Q: What does r2SCAN meta-GGA give for PtBi on a β-Ga₂O₃(2̄01) substrate?
A: The interface energy is 1.27 J/m².